formula; case; method; remark; core-level Ga 2p binding-energy shift (relative to its element's mean in the defect-free film) [eV]
low-density non-crystalline InGaZnO4 (mass density 4.75 g/cm³); "Ga atom (with a share of the trapped electrons; neighbours O at 1.85, 1.87 and 1.92 Å; nearest metal In at 2.78 Å; 1.47 Å from the defect) at an O vacancy (charge 0; the missing O was bonded to 1 In, 1 Ga and 1 Zn; nearest metals Ga at 1.5 Å, In at 1.9 Å, Zn at 2.2 Å, Ga at 3.3 Å and Ga at 3.4 Å)"; LAK ΔSCF on r2SCAN geometries; "not checked against measurements; a learned potential made the glass"; -0.84